crystal	symmetry	theory	result
LiZnSi	F-43m	DFT (PBEsol)	logarithmic average phonon frequency ω_log 18.7 meV; clean-limit London penetration depth 35 nm; clean-limit coherence length 809 nm; relative spread of the superconducting gap Δ_k across the Fermi surface 18 %; λ_ep⟨(ħω)²⟩ 324 meV²
Lu3Si5	P-62m	DFT (r2SCAN)	density ρ 7.64 g/cm³; ΔE vs. competing phases 3 meV/atom; cohesive energy (E_coh) 5.18 eV/atom; DOS at the Fermi level 0.33 per eV per atom